Computed values

A (100)-oriented film of BaYb2NiO5 (with a thickness of about 7 Å) was studied in GGA-PBEsol (remark: doubtful: the cells may be in different spin or electronic states, so their differences needn't come from the stated change), where its density of states within about 0.2 eV of the Fermi energy equals 1.818 states/eV per atom, its degree of spin polarisation around EF equals -98.20 % and its largest on-site spin moment equals 0.876 μB.

Within r2SCAN+rVV10, a (10-10)-oriented surface of Sc2Fe3Cu (P63/mmc) (12.5 Å thin film) is found to have a density of states within about 0.2 eV of the Fermi energy of 0.820 states/eV per atom, a degree of spin polarisation around EF of -38.79 % and a largest on-site spin moment of 2.828 μB.

Within r²SCAN, a (001)-oriented surface of TiPdAu2 (Pmmn) (9.9 Å thin film) is found to have a density of states within about 0.2 eV of the Fermi energy of 0.799 states/eV per atom.

PtCu6 (I4/mmm) was studied in HSE, where its density of states within about 0.2 eV of the Fermi energy equals 0.236 states/eV per atom.

Within r²SCAN, a (101)-oriented surface of MgSc4Al5 (P4/mmm) (12.5 Å thin film) is found to have a density of states within about 0.2 eV of the Fermi energy of 0.665 states/eV per atom.

Within vdW-DF2, a (001)-oriented surface of Au5Ag6Cu (Immm) (12.0 Å thin film) is found to have a density of states within about 0.2 eV of the Fermi energy of 0.265 states/eV per atom.

Hf2SnSe6 (C2/m) was studied in optB88-vdW, where its density of states within about 0.2 eV of the Fermi energy equals 0.085 states/eV per atom.

The (010) surface of Fe5NiAl6 (Cmmm) (6.0 Å film) was studied in MS-PBEl, where its density of states within about 0.2 eV of the Fermi energy equals 0.611 states/eV per atom, its degree of spin polarisation around EF equals -33.52 % and its largest on-site spin moment equals 2.089 μB.

The (100) surface of Zr3InC (C2/m) (9.7 Å film) was studied in r²SCAN, where its density of states within about 0.2 eV of the Fermi energy equals 0.715 states/eV per atom.

Within HSE, a (001)-oriented film of MgPd2As (roughly 8 angstroms thick, using the ordered phase's crystallographic axes, outermost magnesium atoms replaced by cadmium) is found to have a density of states within about 0.2 eV of the Fermi energy of 0.355 states/eV per atom.

Within HSE, a (001)-oriented surface of Ca8Mg2Rh (C2/m) (13.4 Å thin film) is found to have a density of states within about 0.2 eV of the Fermi energy of 0.746 states/eV per atom.

A (110)-oriented film of Sc2NiAl (with a thickness of about 9 Å) was studied in GGA-PBEsol, where its density of states within about 0.2 eV of the Fermi energy equals 0.824 states/eV per atom.

The (010) surface of InAuZrTe3 (Cmcm) (7.5 Å film) was studied in SG4, where its density of states within about 0.2 eV of the Fermi energy equals 0.131 states/eV per atom.

Within HSE, the (001) surface of Ta2MoGe2Si4 (C2) (6.6 Å film) is found to have a density of states within about 0.2 eV of the Fermi energy of 0.593 states/eV per atom.

A (001)-oriented surface of Sc2O (I41/amd) (12.0 Å thin film) was studied in HSE, where its density of states within about 0.2 eV of the Fermi energy equals 0.421 states/eV per atom.

Within r²SCAN, the (0001) surface of Ir2Rh (P-3m1) (19.8 Å film) is found to have a density of states within about 0.2 eV of the Fermi energy of 1.139 states/eV per atom.

Within HSE, a (101)-oriented surface of Ti5Rh4Pt (P4/mmm) (8.6 Å thin film) is found to have a density of states within about 0.2 eV of the Fermi energy of 0.528 states/eV per atom.

Within MS-B86bl, a (101)-oriented surface of Ti5Sb3 (I4/mcm) (4.8 Å thin film) is found to have a density of states within about 0.2 eV of the Fermi energy of 1.091 states/eV per atom.

Hf2CSb (P63/mmc) was studied in HSE, where its density of states within about 0.2 eV of the Fermi energy equals 0.380 states/eV per atom.

LaPd2SbP (P4/nmm) was studied in r²SCAN (remark: doubtful), where its density of states within about 0.2 eV of the Fermi energy equals 0.346 states/eV per atom.

Within GGA-PBEsol, a (001)-oriented film of Ti2Nb (around 13 angstroms thick, outermost titanium swapped out for tantalum) is found to have a density of states within about 0.2 eV of the Fermi energy of 1.335 states/eV per atom.

Within HSE, a (10-10)-oriented surface of Fe5Sn (P-3m1) (10.6 Å thin film) is found to have a density of states within about 0.2 eV of the Fermi energy of 0.312 states/eV per atom, a degree of spin polarisation around EF of -11.29 % and a largest on-site spin moment of 3.068 μB.

Within GGA-PBEsol, a (010)-oriented surface of V5Ge (Cmmm) (6.1 Å thin film) is found to have a density of states within about 0.2 eV of the Fermi energy of 1.724 states/eV per atom.

Mn2Te3 (P63/mcm) was studied in r²SCAN, where its density of states within about 0.2 eV of the Fermi energy equals 0.466 states/eV per atom, its degree of spin polarisation around EF equals 48.59 % and its largest on-site spin moment equals 3.618 μB.

Within r2SCAN+SOC, a (100)-oriented surface of ZrTiAs (I4/mmm) (7.5 Å thin film) is found to have a density of states within about 0.2 eV of the Fermi energy of 0.976 states/eV per atom.

Within r²SCAN, a (100)-oriented surface of Y2ZrCo2 (Immm) (5.6 Å thin film) is found to have a density of states within about 0.2 eV of the Fermi energy of 1.066 states/eV per atom.

Within r²SCAN, the (001) surface of HfZrBi (Pnma) (14.2 Å film) is found to have a density of states within about 0.2 eV of the Fermi energy of 0.868 states/eV per atom.

Within SOGGA, InGeTe3 (P21/m) is found to have a density of states within about 0.2 eV of the Fermi energy of 0.355 states/eV per atom.

A (101)-oriented surface of V5Se4 (I4/m) (12.3 Å thin film) was studied in r²SCAN (remark: doubtful: the cells may differ in a second way, such as a distortion that only some of them made, so their differences needn't come from the stated change), where its density of states within about 0.2 eV of the Fermi energy equals 0.610 states/eV per atom.

Within HSE, a (001)-oriented surface of LaNiGe2 (Cmcm) (8.4 Å thin film) is found to have a density of states within about 0.2 eV of the Fermi energy of 0.339 states/eV per atom.

TaWMo (I4mm) was studied in WC, where its density of states within about 0.2 eV of the Fermi energy equals 0.398 states/eV per atom and its avg. Fermi velocity vF equals 7.841 10⁵ m/s.

TiNi4Cu3 (I4/mmm) was studied in MS1, where its density of states within about 0.2 eV of the Fermi energy equals 0.652 states/eV per atom.